formula, case, functional, remark, "log10(equilibrium coverage) of the molecularly adsorbed species at 250 °C, as a fraction of sites and with reactions neglected"
a-SiO2 slab with 4.1 surface OH per nm², "tetrakis(tert-butoxo)hafnium adsorbed on a full inhibitor layer of trimethoxy(propyl)silane (bound by Si(nPr)(OMe)3 + H* → SiC5H13O2* + CH4O; 2.8 per nm²), less one molecule per cell,, 1.45 nm² surface unit cell, gas-phase pressure of 10 Pa", transition-state theory on HSE06-D3(BJ)//r2SCAN+rVV10, not checked against measurements; crowded by its periodic images; one patch of a glass that a learned potential made; the slab has a lower form; with estimated vibrations, -8.1